Q: What does r2SCAN give for intermetallic VPd9Au2 in P4/mmm, no. 123?
A: The bulk modulus B0 is 177 GPa.

Q: What does r²SCAN+U give for magnesium manganese oxide (Mg2Mn3O7) in P-1, no. 2?
A: The bulk modulus B0 is 141 GPa.

Q: What does r²SCAN+rVV10 give for C20H24CuN2O4 in P-1, no. 2?
A: The bulk modulus B0 is 18 GPa.

Q: What does r²SCAN+U give for In2MoSbO8 in Cmmm, no. 65?
A: The bulk modulus B0 is 197 GPa.

Q: What does r2SCAN give for InTi4N2S in P-6m2, no. 187?
A: The bulk modulus B0 is 163 GPa.

Q: What does r2SCAN give for Ti4GaGeN2 in P-6m2?
A: The bulk modulus B0 is 177 GPa.

Q: What does r²SCAN+rVV10 give for C6H4N3NaO3S in P21/c, no. 14?
A: The bulk modulus B0 is 13 GPa.

Q: What does r²SCAN+U give for Ni3(O2)4 in R-3, no. 148?
A: The bulk modulus B0 is 123 GPa.

Task: estimate the r2SCAN result for Cu2BeSnS4 in I-42m.
Answer: bulk modulus B0 82 GPa

Task: estimate the r2SCAN result for titanium iridium germanide (TiIrGe) in Pnma, no. 62.
Answer: bulk modulus B0 205 GPa

Task: estimate the r2SCAN result for intermetallic YHf2Co3 in P4/mmm, no. 123.
Answer: bulk modulus B0 125 GPa

Q: What does r²SCAN+U give for sodium tungsten oxide (NaWO3) in Pm-3m, no. 221?
A: The bulk modulus B0 is 215 GPa.

Task: estimate the r²SCAN+rVV10 result for Bi4SnS7 in P-3m1.
Answer: bulk modulus B0 38 GPa

Task: estimate the r2SCAN result for PdSnP in P21/c.
Answer: bulk modulus B0 110 GPa

Task: estimate the r2SCAN result for LaPdAuSn in P-3m1.
Answer: bulk modulus B0 87 GPa

Q: What does r2SCAN give for intermetallic La3Ga4Al4 in Immm, no. 71?
A: The bulk modulus B0 is 74 GPa.

Q: What does r2SCAN give for cesium trifluorostannate in Pnma, no. 62?
A: The bulk modulus B0 is 17 GPa.

Task: estimate the r2SCAN result for Y3Mn4Ge4 in Immm.
Answer: bulk modulus B0 87 GPa

Q: What does r2SCAN give for YTi2Sn in Cmcm?
A: The bulk modulus B0 is 87 GPa.

Q: What does r²SCAN+rVV10 give for germanium(II) fluoride in P212121, no. 19?
A: The bulk modulus B0 is 20 GPa.

Q: What does r2SCAN give for lanthanum rhodium silicide (LaRh2Si2) in I4/mmm, no. 139?
A: The bulk modulus B0 is 130 GPa.

Task: estimate the r2SCAN result for intermetallic Ca4CuIn12 in Im-3m, no. 229.
Answer: bulk modulus B0 47 GPa

Q: What does r2SCAN give for intermetallic La2Pt2Au3 in C2/m, no. 12?
A: The bulk modulus B0 is 106 GPa.

Q: What does r2SCAN give for intermetallic Sr3Pd2Ag4 in C2/m, no. 12?
A: The bulk modulus B0 is 48 GPa.